{"formula": "B2NP", "sg": "I-42d", "xc": "PET-MAD-S 1.6 (machine-learned potential)", "polycrystalline shear modulus in the Voigt-Reuss-Hill approximation [GPa]": 222.7, "E_VRH [GPa]": 509.2, "single-crystal elastic constant C11 [GPa]": 497.1, "single-crystal elastic constant C12 [GPa]": 107.2, "single-crystal elastic constant C13 [GPa]": 118.5, "single-crystal elastic constant C33 [GPa]": 458.6}
{"formula": "MgY₃O", "sg": "Pm3̄m, cubic", "xc": "MACE-MPA-0 (machine-learned potential)", "polycrystalline shear modulus in the Voigt-Reuss-Hill approximation [GPa]": 41.86, "E_VRH [GPa]": 105.4, "single-crystal elastic constant C11 [GPa]": 112.4, "single-crystal elastic constant C12 [GPa]": 53.00, "single-crystal elastic constant C44 [GPa]": 52.70, "ν (Hill average)": 0.259}
{"formula": "ZnSbSe", "sg": "Pmn2₁, orthorhombic", "xc": "PET-OMat-S (machine-learned potential)", "remark": "doubtful: it relaxed to a cell whose proportions differ from the given one's by over 8%", "polycrystalline shear modulus in the Voigt-Reuss-Hill approximation [GPa]": 12.44, "E_VRH [GPa]": 34.43, "ν (Hill average)": 0.384, "polycrystalline longitudinal sound velocity [km/s]": 3.278, "aggregate shear-wave velocity V_S [km/s]": 1.424, "θ_D^el [K]": 166.0}
{"formula": "wurtzite BP", "sg": "P6₃mc, hexagonal", "lab value": "BP (F-43m): shear modulus 136 GPa, Young's modulus 324 GPa", "xc": "r²SCAN", "polycrystalline shear modulus in the Voigt-Reuss-Hill approximation [GPa]": 175.9, "E_VRH [GPa]": 392.6, "single-crystal elastic constant C11 [GPa]": 430.3, "single-crystal elastic constant C12 [GPa]": 57.10, "single-crystal elastic constant C13 [GPa]": 19.74, "single-crystal elastic constant C33 [GPa]": 481.1}
{"formula": "CsCl-type CsI", "sg": "Pm-3m", "case": "at 1 GPa", "lab value": "CsI (CsCl structure, Pm-3m) at ambient pressure: C11 24.6 GPa (298 K, adiabatic); CsI (CsCl type, Pm-3m) at ambient pressure: shear modulus 7.37 GPa (286 K, Hill average from single-crystal constants, ultrasonic pulse), C12 6.59 GPa (single crystal, 286 K, adiabatic); CsI (Pm-3m) at ambient pressure: C44 6.2 GPa (single crystal, 298 K, adiabatic); CsI (cubic, Pm-3m) at ambient pressure: Young's modulus 18 GPa (293 K, polycrystal average from single-crystal data)", "xc": "PBEsol", "polycrystalline shear modulus in the Voigt-Reuss-Hill approximation [GPa]": 10.39, "E_VRH [GPa]": 26.12, "single-crystal elastic constant C11 [GPa]": 30.66, "single-crystal elastic constant C12 [GPa]": 11.52, "single-crystal elastic constant C44 [GPa]": 10.98}
{"formula": "HfTiN₂", "sg": "Pmma, orthorhombic", "xc": "PET-OMAD-S (machine-learned potential)", "polycrystalline shear modulus in the Voigt-Reuss-Hill approximation [GPa]": 150.3, "E_VRH [GPa]": 375.6, "ν (Hill average)": 0.249, "polycrystalline longitudinal sound velocity [km/s]": 6.661, "aggregate shear-wave velocity V_S [km/s]": 3.850, "θ_D^el [K]": 582.7}
{"formula": "TaTi2Co9", "sg": "P-3m1", "xc": "EAM (force field)", "polycrystalline shear modulus in the Voigt-Reuss-Hill approximation [GPa]": 63.64, "E_VRH [GPa]": 169.9, "highest zone-center phonon frequency of the computed cell [cm-1]": 334.9, "ν (Hill average)": 0.335, "polycrystalline longitudinal sound velocity [km/s]": 5.367, "aggregate shear-wave velocity V_S [km/s]": 2.675}
{"formula": "TiRhCu₂Al₈", "sg": "P422, tetragonal", "xc": "PET-OMat-S (machine-learned potential)", "polycrystalline shear modulus in the Voigt-Reuss-Hill approximation [GPa]": 14.71, "E_VRH [GPa]": 42.03, "single-crystal elastic constant C11 [GPa]": 113.8, "single-crystal elastic constant C12 [GPa]": 110.8, "single-crystal elastic constant C13 [GPa]": 74.50, "single-crystal elastic constant C33 [GPa]": 136.5}
{"formula": "CsLi2As", "sg": "Pmmn", "xc": "PBEsol", "polycrystalline shear modulus in the Voigt-Reuss-Hill approximation [GPa]": 11.85, "E_VRH [GPa]": 29.63, "ν (Hill average)": 0.250, "polycrystalline longitudinal sound velocity [km/s]": 3.174, "aggregate shear-wave velocity V_S [km/s]": 1.832}
{"formula": "MgHgS₂", "sg": "I4₁/amd, tetragonal", "xc": "PET-OMAD-S (machine-learned potential)", "polycrystalline shear modulus in the Voigt-Reuss-Hill approximation [GPa]": 34.19, "E_VRH [GPa]": 88.55, "single-crystal elastic constant C11 [GPa]": 149.2, "single-crystal elastic constant C12 [GPa]": 54.76, "single-crystal elastic constant C13 [GPa]": 44.47, "single-crystal elastic constant C33 [GPa]": 87.76}
{"formula": "K₃LuBrCl₅", "sg": "P1, triclinic", "xc": "PBEsol", "polycrystalline shear modulus in the Voigt-Reuss-Hill approximation [GPa]": 6.35, "E_VRH [GPa]": 16.74, "ν (Hill average)": 0.317, "polycrystalline longitudinal sound velocity [km/s]": 2.879, "aggregate shear-wave velocity V_S [km/s]": 1.491}
{"formula": "Cd₃ZnS₃Te", "sg": "P3m1, trigonal", "xc": "PBEsol", "polycrystalline shear modulus in the Voigt-Reuss-Hill approximation [GPa]": 16.18, "E_VRH [GPa]": 44.25, "single-crystal elastic constant C11 [GPa]": 75.56, "single-crystal elastic constant C12 [GPa]": 44.70, "single-crystal elastic constant C13 [GPa]": 40.45, "single-crystal elastic constant C33 [GPa]": 101.9}
{"formula": "AlB₃PAs₃", "sg": "Pm, monoclinic", "xc": "PET-OMat-S (machine-learned potential)", "polycrystalline shear modulus in the Voigt-Reuss-Hill approximation [GPa]": 76.06, "E_VRH [GPa]": 185.0, "ν (Hill average)": 0.216, "empirical Vickers hardness estimate [GPa]": 11.48, "polycrystalline longitudinal sound velocity [km/s]": 7.087, "aggregate shear-wave velocity V_S [km/s]": 4.263}
{"formula": "CdSnAsSb", "sg": "R3m, rhombohedral", "xc": "PET-OMat-S (machine-learned potential)", "polycrystalline shear modulus in the Voigt-Reuss-Hill approximation [GPa]": 14.61, "E_VRH [GPa]": 38.72, "single-crystal elastic constant C11 [GPa]": 70.47, "single-crystal elastic constant C12 [GPa]": 32.42, "single-crystal elastic constant C13 [GPa]": 17.84, "single-crystal elastic constant C33 [GPa]": 59.71}
{"formula": "ZrCuAl2", "sg": "P4/mmm", "xc": "PET-OMat-S (machine-learned potential)", "polycrystalline shear modulus in the Voigt-Reuss-Hill approximation [GPa]": 67.27, "E_VRH [GPa]": 167.6, "single-crystal elastic constant C11 [GPa]": 174.9, "single-crystal elastic constant C12 [GPa]": 71.92, "single-crystal elastic constant C13 [GPa]": 77.83, "single-crystal elastic constant C33 [GPa]": 183.2}
{"formula": "Hg₆MgS₂Se₅", "sg": "R3m, rhombohedral", "xc": "PBEsol", "polycrystalline shear modulus in the Voigt-Reuss-Hill approximation [GPa]": 14.46, "E_VRH [GPa]": 39.75, "single-crystal elastic constant C11 [GPa]": 78.09, "single-crystal elastic constant C12 [GPa]": 43.20, "single-crystal elastic constant C13 [GPa]": 37.53, "single-crystal elastic constant C33 [GPa]": 81.50}